Calculated properties

When the first intermediate in the aqueous oxidation of the Ge-Se bond of GeH2(OH)-SeGeH3 (a cluster model of GeSe) by H2O2 (3 further explicit waters, etchant at 1 mol/L, multistep oxidation; at this point: with the bond whole after the oxidant has split) is calculated with B3LYP-D4/C-PCM, the Ge–Se distance to the leaving group is 2.539 Å.